Simulation summary

When AlN(10-10) slab, initially bare, with F surface coverage of 8.6 atoms per square nanometre (in-plane supercell area: 0.93 nm2) is calculated with r2SCAN+rVV10 (remark: a rebuilt layer, which a real surface needn't reach), the average Bader atomic charge before the modification, for lifted surface Al bonded to 2 of the added F is 2.43 e and the mean q_Bader(Al) after modification, lifted surface Al bonded to 2 added F atoms is 2.57 e. When initially unpassivated platinum (111) surface with oxygen adsorbed to an areal density of 15.0 atoms/nm² (in-plane supercell area: 0.80 nm2) is calculated with r2SCAN+rVV10 (remark: a rebuilt layer, which a real surface needn't reach; r2SCAN+rVV10's magnetism here may be an artefact), the initial-state mean Bader charge of the surface platinum atoms that go on to bond 1 added O is -0.02 e, the mean net atomic charge (Bader) after modification, surface Pt with 1 added O neighbors is 0.31 e, the mean Pt–Pt back-bond length before modification, for back bonds that stay intact, surface Pt bonded to 1 of the added O is 2.778 Å and the mean Pt–Pt back-bond length after modification, intact back bonds of surface Pt bonded to 1 added O is 2.834 Å. When fluorinated monoclinic ZrO₂(001) with 7.5 bridging F/nm², after adsorption of 1.9 HF/nm² (in-plane supercell area: 1.07 nm2) is calculated with r2SCAN+rVV10, the initial-state mean Bader charge of the surface oxygen atoms that go on to bond 1 added H is -1.19 e, the mean net atomic charge (Bader) after modification, surface O with 1 added H neighbors is -1.29 e, the average initial length of the O–Zr back bonds left unbroken by the modification, for surface O atoms that bond to 1 added H is 1.951 Å and the mean bond distance from surface O carrying 1 added H to its back-bonded Zr neighbours, intact bonds, after modification is 2.102 Å. We ran r2SCAN+rVV10 on the (0001) surface of GaN, three quarters of its topmost gallium atoms capped by OH and the remainder by H₂O, following adsorption of 7.6 HF per square nanometer (in-plane supercell area: 1.05 nm2) (remark: a rebuilt layer, which a real surface needn't reach; the polar slab has an unscreened field; the starting surface has a lower form) and found that its average Bader atomic charge before the modification, for lifted surface O bonded to 1 of the added H is -1.26 e and its mean q_Bader(O) after modification, lifted surface O bonded to 1 added H atoms is -1.22 e. When a restructured hexagonal La₂O₃(0001) surface, hydroxylated with OH groups, onto which 0.8 HF per nm² have been adsorbed (in-plane supercell area: 1.20 nm2) is calculated with r2SCAN+rVV10 (remark: a rebuilt layer, which a real surface needn't reach), the initial-state mean Bader charge of the surface lanthanum atoms that go on to bond 1 added F is 2.13 e, the mean net atomic charge (Bader) after modification, surface La with 1 added F neighbors is 2.17 e, the average initial length of the La–O back bonds left unbroken by the modification, for surface La atoms that bond to 1 added F is 2.479 Å and the mean bond distance from surface La carrying 1 added F to its back-bonded O neighbours, intact bonds, after modification is 2.510 Å. When RuAl(110) slab, initially bare, with Br surface coverage of 12.0 atoms per square nanometre (in-plane supercell area: 1.00 nm2) is calculated with r2SCAN+rVV10 (remark: a rebuilt layer, which a real surface needn't reach; r2SCAN+rVV10's magnetism here may be an artefact), the initial-state mean Bader charge of the surface ruthenium atoms that go on to bond 2 added Br is -1.83 e, the mean net atomic charge (Bader) after modification, surface Ru with 2 added Br neighbors is -1.24 e, the average initial length of the Ru–Al back bonds left unbroken by the modification, for surface Ru atoms that bond to 2 added Br is 2.577 Å and the mean bond distance from surface Ru carrying 2 added Br to its back-bonded Al neighbours, intact bonds, after modification is 2.599 Å. When HF-adsorbed fluorinated rutile TiO₂(110) (rearranged, terminal + bridging F, 3.5 HF/nm²) (in-plane supercell area: 1.15 nm2) is calculated with r2SCAN+rVV10 (remark: a rebuilt layer, which a real surface needn't reach; sensitive to the slab's thickness), the initial-state mean Bader charge of the surface titanium atoms that go on to bond 1 added F is 2.36 e, the mean net atomic charge (Bader) after modification, surface Ti with 1 added F neighbors is 2.42 e, the mean back-bond length before the modification step for surface titanium that takes up 1 added F (only bonds to fluorine and oxygen that remain intact) is 1.949 Å and the bond distance averaged over the intact back bonds from surface Ti carrying 1 added F to its F and O neighbors, after modification is 1.956 Å. When the reconstructed clean β-Ga₂O₃(010) surface after adsorption of 10.2 HBr molecules per nm² (in-plane supercell area: 1.37 nm2) is calculated with r2SCAN+rVV10 (remark: a rebuilt layer, which a real surface needn't reach), the average Bader atomic charge before the modification, for lifted surface Ga bonded to 3 of the added Br is 1.88 e, the mean q_Bader(Ga) after modification, lifted surface Ga bonded to 3 added Br atoms is 1.53 e, the average length of the intact Ga–O back bonds before surface modification (lifted surface Ga bonded to 3 added Br) is 1.829 Å and the mean d(Ga–O) of intact back bonds after modification (lifted surface Ga bearing 3 added Br) is 1.911 Å.